## SrSn2Te3 (C2/m), (010) surface, 6.8 Å film
DFT (PBEsol) results
γ_surf: 0.62 J/m^2

## (010)-oriented Sn4Cu2Ni surface (C2/m), 10.3 Å thick film
DFT (PBEsol) results
average DOS within approximately ±0.2 eV of the Fermi level: 0.413 states/eV per atom

## In2Si2O7 (indium disilicate) (Fd-3m), substitutional tungsten on the indium site (W_In), on 1 of 8 sublattice sites
DFT (PBEsol) results
substitution energy E_sub: 2.15 eV

## YRhInGa4 (P4/mmm), Cu substituting for Ga, 1 in 16
MACE-MPA-0 (machine-learned potential) results
substitution energy E_sub: 0.73 eV

## Zr2TiSiO8 (Pm)
hybrid DFT (HSE06) results
volume per atom: 12.0 Å³ per atom

## Zr4N3 (I4/mmm)
DFT (PBEsol) results
bulk modulus K: 221 GPa

## ordered Ba0.5Sr0.5Mg2Ti2O7 (Cm)
DFT (PBEsol) results
remark: doubtful
hole eff. mass (directional harmonic avg.): 1.797 mₑ

## HfZr2TiN2 (Amm2), (010) surface, 7.6 Å film
MACE-MPA-0 (machine-learned potential) results
γ_surf: 2.03 J/m^2

## Mo3NbSe8 (P-6m2), neutral selenium vacancy (V_Se) (site 4 of 4), pure-element reservoirs, 36-atom supercell
MACE-MPA-0 (machine-learned potential) results
remark: doubtful: it includes the strain energy of another functional's geometry
energy of formation: 2.42 eV

## TiPdGe (P31m), Ru substituting for Ti, 1 in 9
DFT (r2SCAN) results
substitution energy E_sub: 1.92 eV

## Sn2CrBaF8 (P-1)
r²SCAN+rVV10 results
lattice parameter a: 4.201 Å
lattice parameter b: 6.324 Å
lattice parameter c: 7.121 Å

## Al4RhSrSi2 (P4/mmm)
DFT (r2SCAN) results
lattice parameter a: 4.202 Å
lattice parameter c: 8.318 Å